| compound | space group | functional | result |
|---|---|---|---|
| barium copper silicide BaCuSi₃ | I4mm | DFT-r2SCAN | mean atoms-in-molecules (AIM) basin volume for Ba 23.4 Å³; mean atoms-in-molecules (AIM) basin volume for Cu 15.9 Å³; mean atoms-in-molecules (AIM) basin volume for Si 19.2 Å³ |
| scandium hafnium arsenide Sc₂HfAs₂ | P4/mbm | DFT-r2SCAN | shortest Sc–As bond length 2.72 Å; shortest Hf–As bond length 2.74 Å |
| barium neodymium manganese oxide Ba₅Nd₈Mn₄O₂₁ | I4/m | r2SCAN+U | in-plane (ab) electron effective mass 4.6 m_0; electron effective mass along c 1.2 m_0 |
| sodium chromium hydride Na₃Cr₂H₉ | P3̄m1 | DFT-HSE06 | computed minimum direct band gap 5.02 eV |